Computed values

O_Mo in Mo₃Si(110) (Si-terminated, site depth 0.6 Å), off-site relaxation of O by rev-vdW-DF2 (remark: this method missed its lab check on pure metals; metastable, as the impurity lies lower away from the site) => substitution energy (O taken from gaseous H2O minus H2, Mo returned to solid Mo) 1.79 eV, segregation energy (from the like site 4.1 Å deep, negative if this site is favored) -0.92 eV
substitutional Mo at the Ni site 2.1 Å below the Al/Ni-terminated NiAl(110) surface by rev-vdW-DF2 (remark: this method missed its lab check on pure metals) => substitution energy (Mo taken from solid Mo, Ni returned to ferromagnetic solid Ni) 2.02 eV, segregation energy (from the like site 4.2 Å deep, negative if this site is favored) 0.27 eV
one Mn atom filling a monovacancy 2.5 Å beneath the Cu(110) surface by RPBE on rescaled rev-vdW-DF2 geometries (remark: the same calculation in rev-vdW-DF2 missed its lab check on pure metals) => substitution energy (Mn taken from a free Mn atom, Cu returned to solid Cu) -3.01 eV, segregation energy (from the like site 3.7 Å deep, negative if this site is favored) -0.10 eV
one Hf atom filling a monovacancy 3.1 Å beneath the W(100) surface by RPBE on rescaled rev-vdW-DF2 geometries (remark: the same calculation in rev-vdW-DF2 missed its lab check on pure metals) => substitution energy (Hf taken from solid Hf, W returned to solid W) -0.13 eV, segregation energy (from the like site 4.6 Å deep, negative if this site is favored) -0.36 eV
N substituting for one Al atom in the first layer of the Al(111) surface, off-site relaxation of N by BEEF-vdW on rescaled rev-vdW-DF2 geometries (remark: the same calculation in rev-vdW-DF2 missed its lab check on pure metals; in this small cell a structure with slid planes lies lower) => substitution energy (N taken from gaseous NH3 minus 3/2 H2, Al returned to solid Al) 1.05 eV, segregation energy (from the like site 4.7 Å deep, negative if this site is favored) -0.16 eV
Si/Ti-terminated C54-TiSi₂(131) with one Si atom 2.8 Å below the surface replaced by O, oxygen atom shifts off its nominal site on relaxing, crystal axes a < b < c by RPBE on rescaled rev-vdW-DF2 geometries (remark: the same calculation in rev-vdW-DF2 missed its lab check on pure metals) => substitution energy (O taken from gaseous H2O minus H2, Si returned to solid Si) 1.80 eV, segregation energy (from the like site 4.6 Å deep, negative if this site is favored) -0.32 eV
single Ru_Al defect 4.0 Å beneath the Al-terminated Al₃Ti(110) surface by RPBE on rescaled rev-vdW-DF2 geometries (remark: the same calculation in rev-vdW-DF2 missed its lab check on pure metals) => substitution energy (Ru taken from solid Ru, Al returned to solid Al) 0.71 eV
single Al_Si defect 6.1 Å beneath the Si-terminated CoSi₂(111) surface by BEEF-vdW on rescaled rev-vdW-DF2 geometries (remark: the same calculation in rev-vdW-DF2 missed its lab check on pure metals; the thin clean slab is slightly more stable with its upper planes slid) => substitution energy (Al taken from solid Al, Si returned to solid Si) 0.10 eV
P in place of one Sc atom 4.8 Å below the Sc-terminated ScSi(010) surface, axes c < a < b, P relaxes off the site by RPBE on rescaled rev-vdW-DF2 geometries (remark: the same calculation in rev-vdW-DF2 missed its lab check on pure metals) => substitution energy (P taken from gaseous PH3 minus 3/2 H2, Sc returned to solid Sc) 2.98 eV
Mg substituting for one Ta atom in the first layer of the Ta(110) surface by RPBE on rescaled rev-vdW-DF2 geometries (remark: the same calculation in rev-vdW-DF2 missed its lab check on pure metals) => substitution energy (Mg taken from solid Mg, Ta returned to solid Ta) -0.06 eV, segregation energy (from the like site 4.6 Å deep, negative if this site is favored) -1.08 eV
single Mo_Si defect 1.5 Å beneath the Si-terminated IrSi(011) surface, indexed with b < a < c by RPBE on rescaled rev-vdW-DF2 geometries (remark: the same calculation in rev-vdW-DF2 missed its lab check on pure metals; a whole plane shifted sideways, so it may depend on the slab's size) => substitution energy (Mo taken from solid Mo, Si returned to solid Si) 2.03 eV
C substituting for one Mo atom 4.0 Å beneath the stepped Mo(321) surface, off-site relaxation of C by BEEF-vdW on rescaled rev-vdW-DF2 geometries (remark: the same calculation in rev-vdW-DF2 missed its lab check on pure metals) => substitution energy (C taken from gaseous CH4 minus 2 H2, Mo returned to solid Mo) 3.89 eV